| Compound | Space group | Case | Theory | Remark | Electron effective mass [electron masses] | measured |
|---|---|---|---|---|---|---|
| orthorhombic B₃P₂Sb | Imm2 | - | DFT (PBEsol) | doubtful | 0.29 | - |
| trigonal YAlN₂ | P3m1 | - | revTPSS | - | 0.24 | - |
| rock-salt BaTe | - | +2% (110) biaxial strain | mBJ | doubtful | 0.44 | - |
| tetragonal Na₂HI | P4/mmm | - | DFT (PBE) | doubtful | 0.34 | - |
| tetragonal KLiTe | P4/nmm | pressurized to 1 GPa | rev-vdW-DF2 | - | 0.24 | - |
| tetragonal BeZnS₂ | P4̄m2 | - | DFT (PBEsol) | - | 0.40 | - |
| rutile SnO₂ | P4₂/mnm | -1% (001) biaxial strain | MS2 | - | 0.19 | unstrained SnO2 (P42/mnm): electron mass = 0.3 m_e (density-of-states) |
| rhombohedral Ca₃Ga₃SnGe₂H₃ | R3 | - | DFT-LDA | doubtful: the gap is so narrow that the bands may be inverted | 0.25 | - |